First-principles data

ZnCeF6 [Fm-3m] was studied in r2SCAN+U, where its shear modulus μ equals 27.4 GPa and its modulus of elasticity in tension equals 73.8 GPa.

Within r2SCAN+rVV10, PbO [R3] is found to have a mass density of 9.39 g cm⁻³, a formation energy ΔE_cp relative to the most competing phases of 34 meV per atom and an energy of cohesion of 4.18 eV atom⁻¹. When PbO (phase not stated) is measured, the cohesive energy is 661.5 kJ/mol (298.15 K, atomisation enthalpy at 298 K). When PbO (α, P4/nmm) is measured, the density is 9.13 g/cm³.

MoVO3 [R3c] was studied in r2SCAN+U+rVV10, where its magnetic moment per atom equals 0.00 μB per atom.

Within DFT-r2SCAN, CsOH·2H2O [P4mm] is found to have a formation enthalpy of -1.22 eV atom⁻¹.

AgLaSI2 [R-3m] was studied in r2SCAN+rVV10, where its volume per atom equals 34.3 Å³ per atom.

Na2PbS2 [Pbcn] was studied in DFT-r2SCAN, where its formation enthalpy equals -0.96 eV atom⁻¹.

Within DFT-r2SCAN, Re2CeB6 [Immm] is found to have a formation enthalpy of -0.49 eV atom⁻¹.

Mn5Y3O12 [Pm] was studied in DFT-r2SCAN, where its largest atom-resolved magnetic moment equals 4.09 Bohr magnetons, its magnetization equals 0.54 T, its absolute spin polarisation at the Fermi level equals 100 % and its energy of the lowest non-ferromagnetic order relative to the ferromagnetic state equals -18 meV per magnetic atom.

Within PBEsol+DMFT at 600 K with a fixed double counting, GaTi5Sb2 [I4/mcm] is found to have a share of the density of states projected onto magnetic ions at the poorer gap edge in dynamical mean-field theory (0 if there is no gap or a wide band sets it) of 0.0 %.

In2AuMg2 [I4/mmm] was studied in DFT-PBE, where its formation enthalpy equals -0.27 eV atom⁻¹.

Within DFT-r2SCAN, CrCuKS3 [Cmcm] (remark: the magnetic order is undecided) is found to have a magnetic moment per atom of 0.35 μB per atom.

Within r2SCAN+U, by a search for non-collinear orders, Mn7O6Br2 [P-4m2] is found to have a net magnetic moment (non-collinear calculation) of 2.30 μB per formula unit.

alpha-divanadium pentoxide [Pmmn] was studied in DFT-PBEsol, where its formation enthalpy equals -2.32 eV atom⁻¹. Experiment gives it a formation enthalpy of -373 kcal/mol (298 K).

Within DFT-r2SCAN, HgSr2F6 [I4/mmm] is found to have a volume per atom of 15.5 Å³ per atom.

Within r2SCAN+rVV10, stannous hydrogen phosphate [P21/c] is found to have a magnetic moment per atom of 0.00 μB per atom.

Within DFT-r2SCAN, V2Y3N6 [I4/mmm] is found to have a bulk modulus B_0 of 191 GPa.

W6Zr2Hf [I41/amd] was studied in DFT-r2SCAN, where its volume per atom equals 18.4 Å³ per atom.

Within DFT-PBE, MgLi2Cl4 [I-4] is found to have a calculated band gap of 5.39 eV.

Na5KO3 [I-4m2] was studied in DFT-r2SCAN, where its magnetic moment per atom equals 0.00 μB per atom.

cubic perovskite MgAgF3 [Pm-3m] was studied in DFT-PBE, where its mass density equals 4.95 g cm⁻³, its formation energy ΔE_cp relative to the most competing phases equals 16 meV per atom and its energy of cohesion equals 3.97 eV atom⁻¹.

ReTa2B2 [P4/mbm] was studied in DFT-r2SCAN, where its formation enthalpy equals -0.77 eV atom⁻¹.

tetragonal RuTa was studied in DFT-PBEsol, where its mass density equals 15.12 g cm⁻³ and its N(E_F) equals 0.98 per eV per atom. As measured, RuTa (P4/mmm) has a density of 14.83 g/cm³ (L1_0).

Within DFT-r2SCAN, CaZr2N2 [P-3m1] is found to have a magnetic moment per atom of 0.15 μB per atom.

FeMn2F6 [P-31m] was studied in DFT-PBE, where its mass density equals 4.03 g cm⁻³, its formation energy ΔE_cp relative to the most competing phases equals 65 meV per atom and its energy of cohesion equals 4.33 eV atom⁻¹.

Within DFT-PBE, PdCs2I6 [Fm-3m] is found to have a calculated smallest direct gap of 0.17 eV.

Within r2SCAN+rVV10, Ta2NS2 [P-3m1] is found to have a mass density of 9.15 g cm⁻³, an energy of cohesion of 6.73 eV atom⁻¹ and a N(E_F) of 0.283 per eV per atom.

Within DFT-r2SCAN, Rb3NaPbO4 [P-1] (remark: the crystal is unstable) is found to have a reaction energy for O2 evolution of 3.22 eV per molecule.

cubic molybdic anhydride was studied in r2SCAN+U, where its mass density equals 4.39 g cm⁻³ and its formation energy ΔE_cp relative to the most competing phases equals 112 meV per atom. Experiment gives MoO3 (molybdite, Pnma) a density of 4.71 g/cm³ (299 K, X-ray density).

Within DFT-PBE, ReTa2Zr3Si3 [P4/nmm] is found to have a volume per atom of 17.8 Å³ per atom.

Within HSEsol, RbCdSb [Pnma] is found to have a magnetic moment per atom of 0.00 μB per atom.

AuGdSi [P63/mmc] was studied in DFT-r2SCAN, where its volume per atom equals 21.2 Å³ per atom.

Within DFT-r2SCAN, MoAlF6 [R-3] is found to have a bulk modulus B_0 of 32 GPa.